DFT results

At the PBEsol level, the (0001) surface of TiMo4 in R-3m (4.5 Å film) shows an E_surf of 3.17 J m-2.
At the TM level, the (10-11) surface of Pd3S2 in R32 (4.4 Å film) (remark: doubtful: it includes the strain energy of another functional's geometry) shows an E_surf of 0.78 J m-2.
At the MACE-MPA-0 (machine-learned potential) level, TiIrPt(11-20) surface in P63/mmc (8.7 Å film) shows an E_surf of 1.93 J m-2.
According to r²SCAN, Sr2LaF8(001) surface in Immm (12.1 Å film) has an E_surf of 0.69 J m-2.
At the PET-MAD-S 1.6 (machine-learned potential) level, the (11-20) surface of GaAlAsSb in R3m (10.4 Å film) shows an E_surf of 0.61 J m-2.
According to HSE06, KFeAgF6(100) surface in C2 (11.8 Å film) has an E_surf of 0.31 J m-2.
According to vdW-DF3-opt1, the (100) surface of Rb2NiSb2 in Cmcm (14.7 Å film) (remark: doubtful: it includes the strain energy of another functional's geometry) has an E_surf of 0.29 J m-2.
At the PBEsol level, Sr2AlGeP(010) surface in P21/m (4.2 Å film) shows an E_surf of 0.59 J m-2.
At the r²SCAN level, the (110) surface of Zr3ZnO in Cmcm (9.7 Å film) shows an E_surf of 1.93 J m-2.
According to MS0, Y2N(10-11) surface in R-3m (8.9 Å film) (remark: doubtful: it includes the strain energy of another functional's geometry) has an E_surf of 1.26 J m-2.
At the HISS+SOC level, NaLi2Sb(110) surface in Fm-3m (7.2 Å film) (remark: doubtful: it includes the strain energy of another functional's geometry) shows an E_surf of 0.56 J m-2.
According to r2SCAN+SOC, the (110) surface of ZrPdAg in I4mm (7.4 Å film) has an E_surf of 1.48 J m-2.
According to SG4, Pt3S2Se2Te2(010) surface in Cm (5.8 Å film) (remark: doubtful: it includes the strain energy of another functional's geometry) has an E_surf of 0.90 J m-2.
According to r2SCAN+SOC, Zr2Se(11-20) surface in P63/mmc (3.5 Å film) (remark: doubtful: it includes the strain energy of another functional's geometry) has an E_surf of 1.43 J m-2.
According to r2SCAN+SOC, SrMg2As2(11-20) surface in P-3m1 (17.6 Å film) (remark: doubtful: it includes the strain energy of another functional's geometry) has an E_surf of 0.87 J m-2.
At the r²SCAN level, RuOsTe4(110) surface in P2/m (9.6 Å film) shows an E_surf of 0.83 J m-2.